r2SCAN run on Ag3P11 (silver phosphide) in Cm, temp. 300 K finished: lattice thermal conductivity (κ_l) along [100] = 2.3 W/(m K), lattice thermal conductivity κ_l in the b direction = 2.1 W/(m K), κ_lat (c axis) = 1.8 W/(m K)
r2SCAN+U run on CoSb2O4 in P4_2/m, temp. 600 K finished: lattice thermal conductivity (κ_l) along [100] = 1.3 W/(m K), lattice thermal conductivity κ_l in the b direction = 1.3 W/(m K), κ_lat (c axis) = 1.6 W/(m K)
r2SCAN+U run on FeVF6 (iron vanadium fluoride) in R-3, temp. 600 K finished: lattice thermal conductivity (κ_l) along [100] = 3.4 W/(m K), lattice thermal conductivity κ_l in the b direction = 3.4 W/(m K), κ_lat (c axis) = 4.7 W/(m K)
r2SCAN run on Zr2Pd2InSb in I-42d, at 300 K finished: lattice thermal conductivity (κ_l) along [100] = 12 W/(m K), lattice thermal conductivity κ_l in the b direction = 12 W/(m K), κ_lat (c axis) = 11 W/(m K)
r2SCAN+rVV10 run on β-tellurium monoiodide, temp. 300 K finished: phonon thermal conductivity = 0.95 W/(m K), monoisotopic lattice thermal conductivity = 0.95 W/(m K), polycrystalline lattice thermal conductivity (100 nm grain size) = 0.83 W/(m K), thermal diffusivity due to phonons = 0.90 mm²/s, heat capacity at constant volume (C_v) = 1.05 MJ/(m³ K), heat-capacity-weighted relative anharmonic linewidth (% of phonon frequency) = 3.1
r2SCAN run on Ba2AlH7 (barium aluminum hydride) in C2/c, temp. 600 K finished: lattice thermal conductivity (κ_l) along [100] = 2.3 W/(m K), lattice thermal conductivity κ_l in the b direction = 1.7 W/(m K), κ_lat (c axis) = 2.0 W/(m K)
r2SCAN run on Be2Ge2As3P in C2, temp. 600 K finished: phonon thermal conductivity = 18 W/(m K), monoisotopic lattice thermal conductivity = 19 W/(m K), polycrystalline lattice thermal conductivity (100 nm grain size) = 8.1 W/(m K), thermal diffusivity due to phonons = 9.0 mm²/s, heat capacity at constant volume (C_v) = 2.06 MJ/(m³ K), heat-capacity-weighted relative anharmonic linewidth (% of phonon frequency) = 0.85
r2SCAN+rVV10 run on Ba2MnAs2 (barium manganese arsenide) in Ibam, temp. 600 K finished: phonon thermal conductivity = 0.96 W/(m K), monoisotopic lattice thermal conductivity = 0.96 W/(m K), polycrystalline lattice thermal conductivity (100 nm grain size) = 0.81 W/(m K), thermal diffusivity due to phonons = 0.71 mm²/s, heat capacity at constant volume (C_v) = 1.35 MJ/(m³ K), heat-capacity-weighted relative anharmonic linewidth (% of phonon frequency) = 4.4
r2SCAN run on AgPtIrO6 (silver platinum iridium oxide) in P-31c, temp. 300 K (remark: metallic, and in good metals electrons carry most of the heat; the lattice part leaves out scattering by electrons, so may be too high) finished: lattice thermal conductivity (κ_l) along [100] = 13 W/(m K), lattice thermal conductivity κ_l in the b direction = 13 W/(m K), κ_lat (c axis) = 3.4 W/(m K)
r2SCAN run on Y2O2(CN2) (yttrium oxycyanamide) in P6_3/mmc, temp. 300 K finished: lattice thermal conductivity (κ_l) along [100] = 11 W/(m K), lattice thermal conductivity κ_l in the b direction = 11 W/(m K), κ_lat (c axis) = 5.5 W/(m K)
r2SCAN run on Ti-Fe-Ir-Ga compound TiFeIrGa in F-43m, temp. 300 K finished: phonon thermal conductivity = 16 W/(m K), monoisotopic lattice thermal conductivity = 16 W/(m K), polycrystalline lattice thermal conductivity (100 nm grain size) = 9.7 W/(m K), thermal diffusivity due to phonons = 5.6 mm²/s, heat capacity at constant volume (C_v) = 2.86 MJ/(m³ K), heat-capacity-weighted relative anharmonic linewidth (% of phonon frequency) = 0.37
r2SCAN run on K2SrZn2O4 (potassium strontium zinc oxide) in C2/m, temp. 300 K finished: lattice thermal conductivity (κ_l) along [100] = 1.9 W/(m K), lattice thermal conductivity κ_l in the b direction = 2.8 W/(m K), κ_lat (c axis) = 2.9 W/(m K)